DFT results

formula; system; functional; remark; result
neutral Si–Ge bond hydrolysis in Si(OH)₃–Ge(SiH₃)₃ (SiGe cluster model) in water; associative mechanism, in pure water, 3 extra water molecules treated explicitly; LC-ωPBE-D3(BJ)/SMD//B3LYP-D4; "this method missed its lab check; the change with temperature is unreliable; ωB97M-V's barriers for Ge and SiGe are far above those from measured etch rates"; "common logarithm of the transition-state theory (TST) rate per bond per second in pure water at 80 °C 1.1; common logarithm of the transition-state theory (TST) rate per bond per second in pure water at 160 °C 1.5"
silicon vacancy close to the Si(001)/Si₂N₂O interface; z = 3.5 Å into Si, with z = 0 at interface 1; HISS; "one site in one model; one charge is only metastable; a nearby site is lower; a lower state of another sort isn't counted; a broken-symmetry spin state; the same calculation in HSE06 missed its lab check"; "defect level (+2/+1) above EV of silicon -0.19 eV; defect level (-1/-2) above EV of silicon 1.47 eV"